Formula	Space group	Method	Result
monoclinic Ta2NbPd8	C2/m, No. 12	DFT (r2SCAN)	average partial charge on tantalum by Bader partitioning 1.55 e; average partial charge on niobium by Bader partitioning 1.47 e; average partial charge on palladium by Bader partitioning -0.57 e
rhombohedral BiCrO3	R3c, No. 161	r2SCAN+U	average partial charge on bismuth by Bader partitioning 1.95 e; average partial charge on chromium by Bader partitioning 1.87 e; average partial charge on oxygen by Bader partitioning -1.27 e
Mn2CrF6	P42/mnm	r2SCAN+U	average partial charge on manganese by Bader partitioning 1.66 e; average partial charge on chromium by Bader partitioning 1.63 e; average partial charge on fluorine by Bader partitioning -0.82 e
hexagonal PI3	P63, No. 173	r2SCAN+rVV10	average partial charge on phosphorus by Bader partitioning 0.34 e; average partial charge on iodine by Bader partitioning -0.11 e